Calculated properties

compound, space group, system, method, remark, result
4H-SiC, P63mc, "F on C's site next to interstitial F, 4H polytype, charge +1, spin 1/2, on the quasi-cubic site of C, about C1 symmetry, nucleus: Si with 4 C at 1.89 to 1.91 Å, 3.26 Å from the atom with the most spin", PBEsol on HSE06 geometries, probably depends on the cell's size, ∫(ρ↑ − ρ↓) dV over the atom's Voronoi cell 0.017 electrons
zinc-blende Si0.5Ge0.5, -, "silicon-site copper (Cu_Si), an ordered alloy, charge 0, spin 1/2, about Cs symmetry, nucleus: Si with 4 Ge at 2.40 to 2.41 Å, 5.99 Å from the atom with the most spin", r²SCAN on HSE06 geometries, not the lowest state that a search found; not HSE06's ground state; probably depends on the cell's size; a mean over unlike nuclei or directions; sensitive to the k-mesh, ∫(ρ↑ − ρ↓) dV over the atom's Voronoi cell 0.042 electrons
alpha-Al2O3, R-3c, "interstitial O, charge -1, spin 1/2, about C2 symmetry, nucleus: Al with 6 O at 1.86 to 1.99 Å, 2.78 Å from the atom with the most spin, mean of 2 alike", HSE06, this charge is never the stable one, ∫(ρ↑ − ρ↓) dV over the atom's Voronoi cell -0.001 electrons
beta-Si3N4, -, "silicon-site hafnium (Hf_Si), charge -1, spin 1/2, about Cs symmetry, nucleus: Si with 4 N at 1.67 to 1.77 Å, 2.95 Å from the atom with the most spin", HSE06, -, ∫(ρ↑ − ρ↓) dV over the atom's Voronoi cell 0.011 electrons; site-projected net spin of s character (PAW sphere) 0.002 electrons; net p-electron spin within the atom's projector augmented-wave sphere 0.001 electrons; d-orbital spin population in the atom's PAW sphere 0.004 electrons